We ran PET-MAD-S 1.6 (machine-learned potential) on the point defect V_Sb^× in Ga3As2Sb (P-4m2) (24-atom cell, from the pure elements) and found that its defect formation energy is 3.06 eV.
We ran r²SCAN on the point defect V_Ge^× (site 2 of 2) in GeSi3 (P3m1) (32-atom cell, Ge-rich) and found that its defect formation energy is 3.55 eV.
When the point defect Al_Y^× in AlInScY (F-43m) (32-atom cell, from the pure elements) is calculated with LDA (remark: doubtful: it includes the strain energy of another functional's geometry), the defect formation energy is 1.35 eV.
When the point defect V_Cu^× in Al3CuNi2 (P21/m) (24-atom cell, from the pure elements) is calculated with PET-OMat-S (machine-learned potential), the defect formation energy is 0.28 eV.
We ran HSE06 on the point defect Ta_Fe^× in CoFe3Ta2 (R-3m) (24-atom cell, from the pure elements) (remark: doubtful: it includes the strain energy of another functional's geometry) and found that its defect formation energy is 0.36 eV.
When a neutral Zn vacancy (next to 2 Pd and 8 Zn) in ZrPdZn11 (P-1) (26-atom cell, from the pure elements) is calculated with r2SCAN+D3(BJ)-ATM, the defect formation energy is 1.09 eV.
When the point defect La_Zn^× in Zn2Ni4La (I4/mmm) (28-atom cell, from the pure elements) is calculated with BEEF-vdW (remark: doubtful: it includes the strain energy of another functional's geometry), the defect formation energy is 2.17 eV.
When the point defect Ar_i^× in GaZnSr (Imm2) (24-atom cell, from the pure elements) is calculated with r2SCAN+SOC (remark: doubtful: it includes the strain energy of another functional's geometry), the defect formation energy is 3.69 eV.
When the point defect Li_Si^× in Li2SiO3 (dilithium metasilicate) (Cmc21) (36-atom cell, from the pure elements) is calculated with LDA (remark: doubtful: it includes the strain energy of another functional's geometry), the defect formation energy is 10.20 eV.
When the point defect V_Sn^× in Sn6CuPd12 (R-3) (38-atom cell, from the pure elements) is calculated with HSE06 (remark: doubtful: it includes the strain energy of another functional's geometry), the defect formation energy is 2.62 eV.
We ran SCAN+rVV10 on the point defect P_i^× in Ga6InP7 (Imm2) (28-atom cell, from the pure elements) (remark: doubtful: it includes the strain energy of another functional's geometry) and found that its defect formation energy is 3.43 eV.
When a neutral Mg interstitial in SrMg2WN4 (Pmn21) (32-atom cell, from the pure elements) is calculated with PET-OMat-S (machine-learned potential), the defect formation energy is 3.23 eV.